{"compound": "Mo vacancy near the interface of amorphous HfO2 on monolayer MoS2", "system": "3.0 Å deep in single-layer MoS2 (interface 1), S-coordinated site, CN = 6", "method": "HSE06+D3(BJ)", "remark": "one site in one model; a metastable level; includes a wider rearrangement of the stack; the carrier is trapped on other atoms nearby; not converged with the cell's size; this method missed its lab check; includes rebonding", "vertical trap level above EV of monolayer MoS2 for charge 0 to -1 [eV]": 2.04, "energy gained by relaxing the defect in charge state -1 from the geometry of charge state 0 [eV]": 0.44, "vertical trap level above EV of monolayer MoS2 for charge -1 to 0 [eV]": 0.75, "energy gained by relaxing the defect in charge state 0 from the geometry of charge state -1 [eV]": 0.86, "ΔQ (0/-1) [amu^½ Å]": 19.7}